Simulation summary

* BaAg₆F₁₂ (R3̄m): DFT-HSE06 calculated band gap Eg 0.2 eV
* SrCo₆O₁₁ (P6₃/mmc): DFT-HSE06 calculated band gap Eg 1.9 eV